[r²SCAN on r²SCAN+rVV10 geometries] FSG dielectric (SiOF) with [F] = 7 at.% (Si36F8O68), reaction Si-F + NH3 → Si-NH2 + HF of one molecule with one Si-F bond, at one 1.58 Å bond picked as typical, with the attacked Si bonded to F at 1.58, O at 1.60, O at 1.61 and O at 1.61 Å, and the leaving F to 1 Si (remark: not checked against measurements; the glass is a bond-switching model): energy of the molecular precursor state relative to the gas-phase molecule plus the empty glass = -0.16 eV
[PBE0-D3(BJ) on r²SCAN+rVV10 geometries] hydrogenated amorphous silicon carbonitride (SiCN:H) with 39% H (modelled as Si36N22C28H54), reaction Si-H + H2O → Si-OH + H2 of one molecule with one Si-H bond, at one 1.5 Å bond picked as typical, with the attacked Si bonded to 1 H, 1 N and 2 C, and the leaving H to 1 Si (remark: not checked against measurements; the glass is a bond-switching model): energy of the molecular precursor state relative to the gas-phase molecule plus the empty glass = -0.44 eV
[r²SCAN on r²SCAN+rVV10 geometries] Si-rich a-SiN:H with 13 at.% H (Si52N56H16 model), reaction Si-N + HF → Si-F + H-N of one molecule with one Si-N bond, at one 1.79 Å bond picked for a low product, with the attacked Si bonded to 3 N and 1 Si, and the leaving N to 3 Si at angles of 111° and 128° to the bond (remark: not checked against measurements; the glass is a bond-switching model): energy of the molecular precursor state relative to the gas-phase molecule plus the empty glass = -0.11 eV
[PBE0-D3(BJ) on r²SCAN+rVV10 geometries] a-SiBCN containing 8 at.% H (Si28B24N54C8H10 cell), reaction B-C + H2 → B-H + H-C of one molecule with one B-C bond, at one 1.42 Å bond picked for a low product, with the attacked B bonded to 1 N and 1 C, and the leaving C to 1 B and 2 Si at angles of 117° and 125° to the bond (remark: not checked against measurements; the glass is a bond-switching model; this glass's gap and easiest reactions may be those of defects): energy of the molecular precursor state relative to the gas-phase molecule plus the empty glass = -0.21 eV
[rev-vdW-DF2 on r²SCAN+rVV10 geometries] amorphous organosilica (SiCOH) with a quarter of its siloxane linkages replaced by Si-CH2-Si (represented by Si32C16O48H32), reaction Si-C + H2O → Si-OH + H-C of one molecule with one Si-C bond, at one 1.84 Å bond picked for a low transition state, with the attacked Si bonded to 2 O and 2 C, and the leaving C to 2 H and 2 Si at angles of 105°, 113° and 122° to the bond (remark: not checked against measurements; the glass is a bond-switching model): energy of the molecular precursor state relative to the gas-phase molecule plus the empty glass = -0.38 eV
[PBE0-D3(BJ) on r²SCAN+rVV10 geometries] Al2SiO5 glass, reaction Al-O + HF → Al-F + H-O of one molecule with one Al-O bond, at one 1.8 Å bond picked as typical, with the attacked Al bonded to 4 O, and the leaving O to 1 Si and 2 Al at angles of 92° and 138° to the bond (remark: not checked against measurements; a learned potential made the glass; other bonds change too; the search is unsure in glasses with a metal): energy of the molecular precursor state relative to the gas-phase molecule plus the empty glass = 0.75 eV
[r²SCAN+rVV10] hydrogenated amorphous silicon carbide (SiC:H) with 42% H (modelled as Si40C44H60), reaction Si-Si + NH3 → Si-NH2 + H-Si of one molecule with one Si-Si bond, at one 2.31 Å bond picked as typical, with the attacked Si bonded to 1 H, 2 C and 1 Si, and the leaving Si to 2 C and 2 Si at angles of 103°, 113° and 114° to the bond (remark: not checked against measurements; the glass is a bond-switching model): energy of the molecular precursor state relative to the gas-phase molecule plus the empty glass = -0.08 eV
[rev-vdW-DF2 on r²SCAN+rVV10 geometries] Si2N2O glass, reaction Si-O + HF → Si-F + H-O of one molecule with one Si-O bond, at one 1.64 Å bond picked as typical, with the attacked Si bonded to 1 O and 3 N, and the leaving O to 2 Si at an angle of 122° to the bond (remark: not checked against measurements; a learned potential made the glass): energy of the molecular precursor state relative to the gas-phase molecule plus the empty glass = 0.10 eV
[PBE0-D3(BJ) on r²SCAN+rVV10 geometries] InGaZnO4 glass, reaction Ga-O + H2 → Ga-H + H-O of one molecule with one Ga-O bond, at one 2.11 Å bond picked as typical, with the attacked Ga bonded to 5 O, and the leaving O to 1 Zn, 2 In and 1 Ga at angles of 98°, 110° and 139° to the bond (remark: not checked against measurements; a learned potential made the glass; the search is unsure in glasses with a metal): energy of the molecular precursor state relative to the gas-phase molecule plus the empty glass = 0.32 eV
[r²SCAN on r²SCAN+rVV10 geometries] organosilica glass (SiCOH) with Si:CH3 = 3:2 (model composition Si27C18O45H54), reaction Si-CH3 + HBr → Si-Br + CH4 of one molecule with one Si-CH3 bond, at one 1.85 Å bond picked for a low transition state, with the attacked Si bonded to 3 O and 1 C, and the leaving C to 3 H and 1 Si at angles of 110°, 111° and 112° to the bond (remark: not checked against measurements; the glass is a bond-switching model): energy of the molecular precursor state relative to the gas-phase molecule plus the empty glass = -0.08 eV
[r²SCAN on r²SCAN+rVV10 geometries] SiO2 glass, reaction Si-O + H2S → Si-SH + H-O of one molecule with one Si-O bond, at one 1.63 Å bond picked for a low transition state, with the attacked Si bonded to 4 O, and the leaving O to 2 Si at an angle of 117° to the bond (remark: not checked against measurements; a learned potential made the glass): energy of the molecular precursor state relative to the gas-phase molecule plus the empty glass = 0.06 eV
[PBE0-D3(BJ) on r²SCAN+rVV10 geometries] borophosphosilicate glass (Si28B6P4O75, B:P:Si = 3:2:14), reaction B-O + NH3 → B-NH2 + H-O of one molecule with one B-O bond, at one 1.37 Å bond picked as typical, with the attacked B bonded to 3 O, and the leaving O to 1 B and 1 Si at an angle of 138° to the bond (remark: not checked against measurements; the glass is a bond-switching model): energy of the molecular precursor state relative to the gas-phase molecule plus the empty glass = -0.72 eV